Computed values

compound; symmetry; case; theory; result
orthorhombic HgCuSeI; Pmma; -; HSE06+D3; volume 26.9 Å³/atom
trigonal AlSiCN; P3m1; temperature: 300, grain: 20; r2SCAN; lattice thermal conductivity along c at 300 K by the Boltzmann equation in r2SCAN 234.64 W/(m K)